First-principles data

amorphous Sb39Se28S19Te14 was studied in r²SCAN+rVV10 (remark: a learned potential made the glass), where its constant-volume specific heat (harmonic approximation, 100 K) equals 0.198 kJ/(kg K), its constant-volume specific heat (harmonic approximation, 150 K) equals 0.229 kJ/(kg K), its constant-volume specific heat (harmonic approximation, 200 K) equals 0.243 kJ/(kg K), its constant-volume specific heat (harmonic approximation, 250 K) equals 0.251 kJ/(kg K), its constant-volume specific heat (harmonic approximation, 300 K) equals 0.256 kJ/(kg K) and its constant-volume specific heat (harmonic approximation, 400 K) equals 0.260 kJ/(kg K).